Crystal & Symmetry & Method & Bulk modulus [GPa] \\
\hline
yttrium gallium oxide (Y$_4$Ga$_2$O) & I4/mmm & r2SCAN & 78 \\